Calculated properties

Br$_{6}$Li$_{2}$U [#12] by PET-OMat-S+D3(BJ) (machine-learned potential) => volume per atom 28.1 Å^3/atom